{"compound": "K2MoI4O14", "space_group": "C2/c", "method": "DFT-r2SCAN", "energy separation between the two highest valence bands [eV]": 0.00}
{"compound": "Sc2CBi", "space_group": "R-3m", "method": "DFT-r2SCAN", "occupied Bi 6p band center relative to the Fermi level [eV]": -3.20}
{"compound": "ZrPt8Al2", "space_group": "Immm", "method": "DFT-r2SCAN", "unscreened free-carrier plasma energy ħω_p [eV]": 3.98, "smallest eigenvalue of the unscreened plasma frequency tensor [eV]": 3.56, "lowest plasmon energy ħω_pl [eV]": 20.33, "plasmonic FOM (−Re ε/Im ε) at 633 nm": 0.01, "total solar absorptance of an opaque surface [%]": 40, "fraction of daylight transmitted by a 10-nm-thick film [%]": 18}
{"compound": "RaYCuSe3", "space_group": "Cmcm", "method": "r2SCAN+rVV10 shifted to the HSE06 gap", "calculated offset of the absorption onset above the band gap [eV]": 0.74, "E_onset (direct absorption, α = 10/μm) [eV]": 3.58, "direct absorption coefficient at 589 nm [per μm]": 0.00, "η_max of an ideal 0.5 μm thick solar cell (direct transitions only) [%]": 7.8}
{"compound": "Rb2KPuCl6", "space_group": "P21/c", "method": "r2SCAN+rVV10", "calculated E_g [eV]": 1.2}
{"compound": "K4SrBr6", "space_group": "R-3c", "method": "r2SCAN+rVV10", "mean atomic volume [Å³ per atom]": 35}
{"compound": "CaP3", "space_group": "C2/m", "method": "DFT-r2SCAN", "volume-normalised absorption cross-section of a small spherical particle in water over 400–700 nm [μm²/μm³]": 5.4, "volume-normalised absorption cross-section of a small spherical particle in water over 700–1350 nm [μm²/μm³]": 0.97}
{"compound": "LaPd2ZnAl", "space_group": "I-4m2", "method": "DFT-r2SCAN", "real dielectric function ε_1(633 nm)": -9.8, "imaginary permittivity ε″ at 633 nm": 10}
{"compound": "Ca2BiGaO6", "space_group": "P2_1/c", "method": "DFT-r2SCAN", "bulk modulus B [GPa]": 153}
{"compound": "KEuS2", "space_group": "R-3m", "method": "r2SCAN+rVV10", "occupied S 3p band center relative to the Fermi level [eV]": -1.54}
{"compound": "Pt2AlO6", "space_group": "Pnnm", "method": "DFT-HSE06", "calculated E_g [eV]": 0.0}
{"compound": "LiPuVF6", "space_group": "P-31c", "method": "r2SCAN+U", "net magnetization [μ_B/atom]": 0.9}